DFT results

Formula & System & Method & Remark & Result \\
\hline
gaseous MoO(OH)4 & - & PBE0-D3(BJ) & - & smallest Mo-O interatomic distance, central atom to ligand 1.656 Å; longest Mo-O bond length, centre to ligand 1.934 Å; IAO net atomic charge on the central molybdenum atom 1.94 e; QTAIM atomic charge q(Mo) at the central atom 2.85 e \\
HCl on GaN(10$\bar{1}$0) where each outermost Ga holds one NH$_2$ and each outermost N holds one H & molecularly adsorbed at 1.01 per nm² & rev-vdW-DF2//r2SCAN+rVV10 & not checked against measurements; at best metastable, as a reacted form is lower in r2SCAN+rVV10 & ΔE$_{ads}$ (negative means binding) -0.17 eV \\